DFT results

PBEsol on HSE06 geometries predicts that Hf on Zr's site next to interstitial O in monoclinic ZrO2 [P21/c] (charge +1, spin 1/2, about C1 symmetry, nucleus: Zr with 8 O at 2.10 to 2.30 Å, 2.19 Å from the atom with the most spin) (remark: this charge is never the stable one; the sign means little, as η is near 1) has a quadrupole coupling eQVzz/h of ⁹¹Zr of 33.8 MHz.